Calculated properties

| Compound | Space group | Case | Functional | Remark | Electron effective mass [m0] |
|---|---|---|---|---|---|
| YLuSc$_{2}$Ta$_{4}$O$_{16}$ | #5 | - | DFT (PBEsol) | - | 1.41 |
| CsGaO$_{2}$ | #12 | - | rMS-RPBEl | - | 0.29 |
| Sr$_{4}$Sn$_{2}$SbP$_{3}$ | #8 | - | r2SCAN meta-GGA | - | 0.38 |
| BaBi2O6 | P-31m | - | vdW-DF | - | 0.43 |
| K$_{2}$PbSn$_{2}$Se$_{4}$ | #12 | - | DFT (PBEsol) | doubtful | 0.26 |
| Sn$_{4}$GeS$_{4}$Se$_{6}$ | #8 | atomically thin sheet, 1L nanosheet | HSE06+D3(BJ) | - | 0.35 |
| Ba4TeSeH4 | Cmmm | - | TASK | - | 0.54 |
| Cs$_{5}$AuBr$_{4}$ | #139 | - | SCAN+rVV10 | - | 0.53 |